Zr5In3, (110) film, about 8 Å thick ({101} on the underlying tetragonal axes) by HSE12 -> density of states N(E) averaged over approximately E_F ± 0.2 eV 0.712 states/eV per atom
Fe₈N, film with its surfaces parallel to the (101) planes, ~8 Å thick, outermost Fe replaced by Al by HSE06 (remark: doubtful) -> vacuum work function 4.34 eV
tetragonal GaAg₃Pd₄ in I4/mmm, (100) facet, 8.3-Å-thick slab by HSEsol -> density of states N(E) averaged over approximately E_F ± 0.2 eV 0.218 states/eV per atom
cubic TaLuBa₂O₆ in Fm3̄m, La_Ba, on 1 of 8 sublattice sites by PBEsol (remark: doubtful) -> substitutional energy 1.00 eV
ScAlO3 perovskite in Pnma, La substituting for Sc, 1 in 8 by r2SCAN -> unit-cell parameter a 5.251 angstrom, b 7.282 angstrom, unit-cell edge length c 5.003 angstrom, ⟨d⟩ from the doped site to its 8 NNs 2.454 angstrom, relative change in volume per atom 3.048 %
monoclinic GaPt₂Zr₂ in C2/c, (100) facet, 8.8-Å-thick slab by PET-MAD-S 1.6 (machine-learned potential) -> surface formation energy 1.96 J m-2
orthorhombic HgMg₂Se₂Te in Cmc2₁ by PBEsol -> heat of formation -0.79 eV atom⁻¹
tetragonal ZnFe₈ in I4/mmm, Bᵢ×, 27-atom supercell, Zn-rich conditions by HSE06 (remark: doubtful: it includes the strain energy of another functional's geometry) -> formation energy 2.05 eV